According to TM, B4PBiSb2 (space group Pmm2) has a density of states within about 0.2 eV of the Fermi level of 0.021 states/eV per atom.
According to PBEsol, TiNiCu4Al2 (space group Pmmm) (-2% biaxial strain in the (010) plane) has a density of states within about 0.2 eV of the Fermi level of 0.616 states/eV per atom, an energy relative to the unstrained cell of 6.811 meV/atom and a mean in-plane stress, positive in tension of -4.285 GPa.
According to optB86b-vdW, Mg6Ir2Ag (space group P-3m1) has a density of states within about 0.2 eV of the Fermi level of 0.427 states/eV per atom.
At the r2SCAN level, Co2C (space group No. 162) shows a density of states within about 0.2 eV of the Fermi level of 1.054 states/eV per atom.
According to LAK, ZrPdCuIn (space group No. 216) has a density of states within about 0.2 eV of the Fermi level of 0.385 states/eV per atom and a mean Fermi velocity of 4.799 10⁵ m/s.
According to PBEsol, VCo3B2 (space group No. 191) has a density of states within about 0.2 eV of the Fermi level of 0.788 states/eV per atom.
At the r2SCAN level, LaFe2C2 (space group No. 139) shows a density of states within about 0.2 eV of the Fermi level of 0.648 states/eV per atom, a shear modulus (Hill average) of 84.00 GPa, a Young's modulus (Hill average) of 215.2 GPa, an elastic constant C11 of 299.6 GPa, an elastic constant C12 of 88.37 GPa and an elastic constant C13 of 116.4 GPa.
At the r2SCAN level, FeCo3Zn4 (space group P4/mmm) (-3% biaxial strain in the (001) plane) (remark: doubtful: the run may have ended in a false, metastable or unconverged electronic or spin state) shows a density of states within about 0.2 eV of the Fermi level of 0.711 states/eV per atom, a spin polarisation near the Fermi level of -59.16 %, a largest spin moment on one atom of 2.687 μB, an energy relative to the unstrained cell of 23.18 meV/atom and a mean in-plane stress, positive in tension of 2.224 GPa.
At the r2SCAN level, Ti2ZnGa (space group P4/mmm) shows a density of states within about 0.2 eV of the Fermi level of 0.830 states/eV per atom and a mean Fermi velocity of 2.680 10⁵ m/s.
At the r2SCAN level, PtAgCuAl (space group No. 47) (+0.75% shear, axes [010] and [100]) shows a density of states within about 0.2 eV of the Fermi level of 0.350 states/eV per atom, a mean Fermi velocity of 7.555 10⁵ m/s, an energy relative to the unstrained cell of 0.249 meV/atom and a shear stress of 0.737 GPa.
At the r2SCAN level, InAl3N2As2 (space group No. 8) (remark: doubtful: the average over energy may be far from the value at the Fermi level itself, and can even change the other way) shows a density of states within about 0.2 eV of the Fermi level of 0.043 states/eV per atom.
According to TASK, AgAl4 (space group No. 166) has a density of states within about 0.2 eV of the Fermi level of 0.247 states/eV per atom.
According to HSE06, CuCrTe2 (space group No. 166) (under an applied pressure of 8 GPa) (remark: doubtful: it relaxed to a cell whose proportions differ from the given one's by over 8%) has a density of states within about 0.2 eV of the Fermi level of 0.079 states/eV per atom, a spin polarisation near the Fermi level of 93.50 % and a largest spin moment on one atom of 3.183 μB.
According to PBEsol, CrVMoN3 (space group No. 156) (fixed CrVZrN3 cell) (remark: doubtful) has a density of states within about 0.2 eV of the Fermi level of 0.649 states/eV per atom, a spin polarisation near the Fermi level of -33.16 % and a largest spin moment on one atom of 2.009 μB.
According to OFR2, A15 Ti3Ir (space group No. 223) (+2% [001] uniaxial strain) has a density of states within about 0.2 eV of the Fermi level of 1.314 states/eV per atom.
At the BLYP level, LiTiPb2O6 (space group No. 146) (-3% [1-100] uniaxial strain) shows a density of states within about 0.2 eV of the Fermi level of 0.295 states/eV per atom.
According to vdW-DF-C09, Sr2Rh4CuSb3 (space group No. 115) has a density of states within about 0.2 eV of the Fermi level of 0.718 states/eV per atom.
According to LDA+SOC, Ni3Al (space group No. 65) has a density of states within about 0.2 eV of the Fermi level of 0.887 states/eV per atom.
According to HSE06, Ti2Cr (space group No. 139) (ε_biax = +3% in the (001) plane, all other strains zero) has a density of states within about 0.2 eV of the Fermi level of 0.828 states/eV per atom and a mean Fermi velocity of 3.853 10⁵ m/s.
According to rSCAN, MgRhCo2C (space group No. 123) has a density of states within about 0.2 eV of the Fermi level of 0.512 states/eV per atom, a spin polarisation near the Fermi level of 4.43 % and a largest spin moment on one atom of 1.230 μB.
At the PBEsol level, PuGa (space group No. 139) (+1.5% [110] uniaxial strain) shows a density of states within about 0.2 eV of the Fermi level of 2.309 states/eV per atom, a spin polarisation near the Fermi level of 81.85 %, a largest spin moment on one atom of 5.253 μB, an energy relative to the unstrained cell of 1.057 meV/atom and a uniaxial stress, positive in tension of 1.104 GPa.
According to r²SCAN-L, Nb3Al2 (space group No. 127) (under an applied pressure of 10 GPa) has a density of states within about 0.2 eV of the Fermi level of 0.383 states/eV per atom.
At the PBEsol level, ScCuO3 (space group No. 167) shows a density of states within about 0.2 eV of the Fermi level of 0.259 states/eV per atom.
According to PBEsol+SOC, AlMnPd6 (space group No. 123) has a density of states within about 0.2 eV of the Fermi level of 0.840 states/eV per atom, a largest spin moment on one atom of 3.705 μB and a largest orbital moment on one atom, in size of 0.011 μB.
At the HSE06 level, Pt5Zn3 (space group No. 65) shows a density of states within about 0.2 eV of the Fermi level of 0.362 states/eV per atom.
At the r2SCAN level, MnRu2PtNi4 (space group No. 123) shows a density of states within about 0.2 eV of the Fermi level of 0.919 states/eV per atom, a spin polarisation near the Fermi level of -26.04 % and a largest spin moment on one atom of 3.672 μB.
According to PBEsol, Ca2IrPtO6 (space group No. 164) has a density of states within about 0.2 eV of the Fermi level of 0.600 states/eV per atom.
According to WC, TiNi6Si (space group P4/mmm) has a density of states within about 0.2 eV of the Fermi level of 0.420 states/eV per atom.
At the LDA+SOC level, ZrTe (space group No. 194) (fixed TiTe cell) shows a density of states within about 0.2 eV of the Fermi level of 0.479 states/eV per atom.
According to PBEsol+SOC, Fe6AlGe (space group No. 187) (AFM stacking of FM (0001) layers) has a density of states within about 0.2 eV of the Fermi level of 1.319 states/eV per atom, a largest spin moment on one atom of 1.537 μB, a largest orbital moment on one atom, in size of 0.052 μB and an energy relative to the ferromagnetic start of 102.5 meV per Fe atom.
At the PBEsol level, Ca2Au4AgSn3 (space group P-4m2) shows a density of states within about 0.2 eV of the Fermi level of 0.445 states/eV per atom.
According to LDA, Fe7Co2 (space group No. 164) ((0001)-plane biaxial strain: +1.5%) has a density of states within about 0.2 eV of the Fermi level of 0.828 states/eV per atom, a spin polarisation near the Fermi level of 14.24 % and a largest spin moment on one atom of 2.479 μB.